Computed values

crystal	space group	system	theory	remark	total spin magnetic moment of the cell [μB]	largest atomic spin magnetic moment [μB]
RuPd7	Fm-3m	Mo substituting for Ru, 1 in 4	r2SCAN	doubtful: a missing or small moment may come from starting with too little spin, or none	0.004	0.000
Na3GaI4	#139	Sn substitutional on Ga (SnGa), 1 out of 4	PBEsol	doubtful	0.333	0.134
FeSi-type ruthenium monosilicide	#198	W substitutional on Ru (WRu), 1 out of 16	r2SCAN	doubtful: the moment doesn't fit the electron count, so bands are partly filled on this k-mesh	0.518	0.162
Cu3Nb2O8	P-1	Cl substituting for O (site 3 of 4), 12.5% Cl	AM05+U	not the ground state	2	0.724
ordered GaAs0.625Sb0.375	#25	neutral antisite As on the Ga sublattice (AsGa) (site 1 of 6), supercell of 32 atoms	AM05	-	0.001	0.000
hexagonal chromium disilicide	-	Co substitutional on Si (CoSi), 1 out of 18	r2SCAN	-	5	1.409
Ga5Al2As7	#44	neutral Al vacancy defect (VAl), supercell of 28 atoms	r2SCAN	doubtful: the moment doesn't fit the electron count, so bands are partly filled on this k-mesh	0.832	0.199
cadmium indium selenide	#121	neutral In vacancy defect (VIn) (site 2 of 2), supercell of 28 atoms	r2SCAN	-	1	0.258